{"compound": "Br2ClCs3I3K3", "space_group": "No. 8", "method": "LDA", "electron effective mass [electron masses]": 0.35}
{"compound": "HIRb2Se", "space_group": "No. 11", "method": "r2SCAN", "electron effective mass [electron masses]": 0.36}
{"compound": "MgPb3S5Sn", "space_group": "No. 160", "method": "SCAN", "electron effective mass [electron masses]": 0.28}
{"compound": "AgGaSnO4", "space_group": "I-4", "method": "PBEsol", "electron effective mass [electron masses]": 0.27}
{"compound": "Y2TeSeH2", "space_group": "P-6m2", "method": "LDA", "electron effective mass [electron masses]": 0.23}
{"compound": "Mg7S3Te4", "space_group": "No. 44", "method": "BLYP", "electron effective mass [electron masses]": 0.23}
{"compound": "CdGeIn2O6", "space_group": "No. 148", "method": "PBEsol+D3", "electron effective mass [electron masses]": 0.15}
{"compound": "AlPS2Se2", "space_group": "C2", "method": "r2SCAN", "electron effective mass [electron masses]": 0.73}
{"compound": "LuO8ScTa2", "space_group": "No. 119", "method": "r2SCAN", "electron effective mass [electron masses]": 1.22}
{"compound": "Cs2SrSnCl6", "space_group": "Fm-3m", "method": "r2SCAN", "electron effective mass [electron masses]": 0.59}
{"compound": "Sc4S3O5", "space_group": "Cm", "method": "PBEsol", "remark": "doubtful", "electron effective mass [electron masses]": 1.12}
{"compound": "KO2Rh", "space_group": "No. 164", "method": "r2SCAN", "electron effective mass [electron masses]": 1.08}
{"compound": "CdHgIn2F10", "space_group": "P-1", "method": "SG4", "electron effective mass [electron masses]": 0.47}
{"compound": "Hg2SSe4TeZn4", "space_group": "No. 5", "method": "optB88-vdW", "remark": "doubtful: the gap is so narrow that the bands may be inverted", "electron effective mass [electron masses]": 0.03}
{"compound": "GaO4Ta", "space_group": "No. 12", "method": "PBEsol", "remark": "doubtful", "electron effective mass [electron masses]": 1.49}
{"compound": "BaCa2Sn2Sr", "space_group": "No. 31", "method": "GLLB-SC", "electron effective mass [electron masses]": 0.26}
{"compound": "Cu8O3Se", "space_group": "No. 216", "method": "r2SCAN", "electron effective mass [electron masses]": 0.67}
{"compound": "Hg3MgSe4", "space_group": "No. 160", "method": "HSE06", "electron effective mass [electron masses]": 0.04}
{"compound": "GeO4Pb2", "space_group": "No. 1", "method": "rVV10", "electron effective mass [electron masses]": 0.97}
{"compound": "F6GaRh", "space_group": "No. 148", "method": "r2SCAN", "electron effective mass [electron masses]": 2.66}
{"compound": "AuCsO8Se2", "space_group": "No. 2", "method": "TASK", "remark": "doubtful", "electron effective mass [electron masses]": 5.88}
{"compound": "Mg4Ra2S3Se3", "space_group": "No. 5", "method": "r2SCAN", "electron effective mass [electron masses]": 0.42}
{"compound": "ScAgS2", "space_group": "P3m1", "method": "LDA", "electron effective mass [electron masses]": 0.76}
{"compound": "Ag2PbSnS2Se2", "space_group": "C2", "method": "TPSS", "electron effective mass [electron masses]": 0.50}